First-principles data

ScZrBi (P4/nmm)
functional: MACE-MPA-0 (machine-learned potential)
bulk modulus: 71 GPa